Computed values

HSE run on GaN, interstitial Ru atom, charge +1, spin 1/2, about Cs symmetry, nucleus: Ga with 4 N at 1.84 to 2.14 Å and 1 Ru at 2.28 Å, 2.28 Å from the atom with the most spin, mean of 2 alike (remark: this charge is never the stable one; the isotropic part lacks core polarization) finished: principal ⁶⁹Ga hyperfine value (smallest in size) = -18.7 MHz, principal ⁶⁹Ga hyperfine value (middle in size) = -25.7 MHz, principal ⁶⁹Ga hyperfine value (largest in size) = -30.7 MHz
transition-state theory with Eckart tunneling on PW6B95-D3(BJ)//ωB97X-D3(BJ) run on gas-phase formation of SnH2 and SiH3Cl from SnHCl and SiH4 via ligand exchange (remark: not checked against measurements) finished: log10 of the rate constant in cm³ molecule⁻¹ s⁻¹ (100 °C, high-pressure limit) = -22.1, log10 of the rate constant in cm³ molecule⁻¹ s⁻¹ (200 °C, high-pressure limit) = -20.2, log10 of the rate constant in cm³ molecule⁻¹ s⁻¹ (300 °C, high-pressure limit) = -18.9, log10 of the rate constant in cm³ molecule⁻¹ s⁻¹ (400 °C, high-pressure limit) = -17.9
transition-state theory on r2SCAN+rVV10 run on Na2Si2O5 in the amorphous state, one N2 molecule, at one cell's bottleneck, in a ring of 2 Na, 3 Si and 5 O atoms, centred 1.27 Å from the nearest atom of the undisturbed glass, closest contact N to Na 2.46 Å (remark: not checked against measurements; a learned potential made the glass; bonds of the glass change; a lower path may be missing; uncertain by an order of magnitude or more; a real film may be far more permeable) finished: log10 of the permeability in mol/(m s Pa) (that cell's, dilute gas, 25 °C) = -40.4, log10 of the permeability in mol/(m s Pa) (that cell's, dilute gas, 200 °C) = -31.0, log10 of the permeability in mol/(m s Pa) (that cell's, dilute gas, 400 °C) = -26.1
r2SCAN with half a core hole run on a-InZnO (In:Zn = 1:2), O atom (neighbours Zn at 2.00 Å (which has 4 O), Zn at 2.07 Å (5 O), In at 2.11 Å (5 O), In at 2.17 Å (6 O)), defect-free, quenched sample 4, 1 eV broadening, energy scale calibrated to ZnO's measured peak (remark: such values missed their lab check; a learned potential made the glass) finished: onset of the O K-edge absorption (where the cross-section reaches 0.25 Mb) = 531.41 eV, centroid of the O K-edge absorption (over 528 to 548 eV) = 538.59 eV, peak energy of the O K-edge absorption (1st of 3 peaks) = 533.6 eV, peak energy of the O K-edge absorption (2nd of 3 peaks) = 535.6 eV, peak energy of the O K-edge absorption (3rd of 3 peaks) = 537.3 eV
HSE06 on r2SCAN geometries run on amorphous phase of In-Ga-Zn-O with 4:1:1 cation stoichiometry, O atom (bonded to 2 In, 1 Ga and 1 Zn; to 1 In, 1 Ga and 1 Zn without the defect; 3.96 Å from the defect) at interstitial H (charge +1; as a hydroxyl; nearest metals Ga at 2.3 Å, Ga at 2.6 Å, In at 2.7 Å, Zn at 3.2 Å and In at 3.2 Å) (remark: such values missed their lab check; a learned potential made the glass) finished: quadrupole coupling C_Q of ¹⁷O = 3.81 MHz
PBEsol at r2SCAN's lattice run on cubic BAs [No. 216], C-Si pair (C_{As}–Si_{B}), charge 0, C3v symmetry finished: mean distance from C to 3 B neighbours (for the defect's C, 64-site cell, one k-point) = 1.706 Å, bond length Si-C (at the defect, 64-site cell, one k-point) = 1.914 Å
GGA-PBEsol run on SiO2(101) (α-cristobalite, 4.9 single silanols/nm²), band of the Si-O stretch of OH bonded to Si (one mode per cell) at the reacting site after the step O-Hf(C5H5)(NMe2)(OH)* + H2O → O-Hf(C5H5)(OH)2* + HNMe2 (earlier: HfCp(NMe2)3 binds at O-H and loses NMe2 as HNMe2, then H2O replaces the grafted group's NMe2 with OH, releasing HNMe2), 1.6 nm² cell (remark: such values missed their lab check in r2SCAN+rVV10; the product may have lower forms) finished: harmonic wavenumber = 936 cm-1
HSE06 ΔSCF on r2SCAN+rVV10 geometries run on TiO2(101) (anatase, clean surface), In atom (bonded to 3 C, and to O of the surface) of intact adsorbed InMe3, coverage 0.86 per nm² (remark: not checked against measurements) finished: core-level In 3d5/2 binding-energy shift (relative to In bonded to 3 C in gaseous InMe3) = -1.50 eV